Task: estimate the r2SCAN+rVV10//rev-vdW-DF2 result for the reaction Ru(C2H5)Cp(CO)2* → Ru(C2H5)(CO)2* + (Cp)* on Ru(0001) precovered with 7.5 H per nm² (1.59 nm² cell) (remark: the same calculation in rev-vdW-DF2 missed its lab check on clean surfaces' barriers; DFT didn't follow the whole path).
Answer: Ea from the adsorbed reactant 0.58 eV and transition-state energy relative to the gas-phase reactant -2.50 eV

Q: What does rev-vdW-DF2 give for the surface reaction MoO(NH)Cl(ads) → MoO(NH)(ads) + Cl(ads) on the Mo/N-terminated (001) plane of β-Mo2N (remark: this method missed its lab check; the program warned about an electronic state)?
A: The Ea from the adsorbed reactant is 0.33 eV.

Q: What does r2SCAN+rVV10//rev-vdW-DF2 give for SiBrCl_ads → SiCl_ads + Br_ads on silicon-terminated TaSi2(10-12) (remark: the same calculation in rev-vdW-DF2 missed its lab check)?
A: The Ea from the adsorbed reactant is 0.17 eV.

Task: estimate the rev-vdW-DF2 result for the reaction Al(C2H5)(Cp)* → Al(Cp)* + C2H5* on Al/Rh-terminated RhAl(110) (remark: this method missed its lab check).
Answer: Ea from the adsorbed reactant 1.10 eV

Q: What does rev-vdW-DF2 give for the surface reaction CH3C(CH2)(CH3)N_ads → CH3C(CH3)N_ads + CH2_ads over Mo(110) (remark: this method missed its lab check)?
A: The Ea from the adsorbed reactant is 0.54 eV.

Q: What does RPBE//rev-vdW-DF2 give for Al(acac)Cl* dissociation to AlCl* and acac* on Al/Sc-terminated Al3Sc(111) (acac: acetylacetonate) (remark: DFT didn't follow the whole path)?
A: The Ea from the adsorbed reactant is 1.23 eV.

Task: estimate the rev-vdW-DF2 result for CCHCHCCHC(C)O* → CCHCHCCHCO* + C* on Rh(211) (remark: this method missed its lab check).
Answer: Ea from the adsorbed reactant 0.66 eV

Q: What does r2SCAN+rVV10//rev-vdW-DF2 give for SiHCl3_ads → SiCl3_ads + H_ads on silicon-terminated CoSi2(111) (remark: the same calculation in rev-vdW-DF2 missed its lab check)?
A: The Ea from the adsorbed reactant is 0.54 eV and the transition-state energy relative to the gas-phase reactant is 0.14 eV.

Q: What does optB88-vdW//rev-vdW-DF2 give for the loss of Cl from Al(CH3CH(CH2)CH3)2Cl* to form Al(CH3CH(CH2)CH3)2* + Cl* on the IrAl(110) facet with a mixed aluminum–iridium top layer (remark: the same calculation in rev-vdW-DF2 missed its lab check; an adsorbate has partly split; the saddle has no imaginary mode on a rigid slab; the saddle is mainly another motion than the bond's breaking)?
A: The Ea from the adsorbed reactant is 0.19 eV.

Task: estimate the r2SCAN+rVV10//rev-vdW-DF2 result for the reaction (Cp)* → cyclo[CCHCHCHCH]* + H* on Si-terminated IrSi(011) (axes b < a < c) (remark: the same calculation in rev-vdW-DF2 missed its lab check).
Answer: Ea from the adsorbed reactant 1.14 eV

Task: estimate the optB88-vdW//rev-vdW-DF2 result for the reaction SiBr2CH3* → CH3* + SiBr2* on Si-terminated NbSi2(10-12) (remark: the same calculation in rev-vdW-DF2 missed its lab check).
Answer: Ea from the adsorbed reactant 1.08 eV

Task: estimate the RPBE//rev-vdW-DF2 result for the reaction CO2* → CO* + O* on Ir(111) (remark: the reactant is unbound in this method, so this means little).
Answer: Ea from the adsorbed reactant 0.99 eV

Task: estimate the rev-vdW-DF2 result for Al(Me-amd)(CH3)2* → Al(Me-amd)(CH3)* + CH3* on the Al/Ni-terminated NiAl(110) surface (Me-amd: N,N'-dimethylacetamidinate) (remark: this method missed its lab check).
Answer: Ea from the adsorbed reactant 0.24 eV and transition-state energy relative to the gas-phase reactant -1.14 eV

Task: estimate the r2SCAN+rVV10//rev-vdW-DF2 result for the elementary step BF2* + * → BF* + F* on W(110) (remark: the same calculation in rev-vdW-DF2 missed its lab check).
Answer: Ea from the adsorbed reactant 0.28 eV

Task: estimate the optB88-vdW//rev-vdW-DF2 result for the reaction Ti(N(CH3)2)2Cp(NH)* → Ti(N(CH3)2)2CpN* + H* on N/Ti-terminated TiN(100) (remark: the same calculation in rev-vdW-DF2 missed its lab check).
Answer: Ea from the adsorbed reactant 1.59 eV

Q: What does rev-vdW-DF2 give for the reaction CCCC* → CCC* + C* on Al-terminated Al3Ta(110) (remark: this method missed its lab check)?
A: The Ea from the adsorbed reactant is 1.52 eV.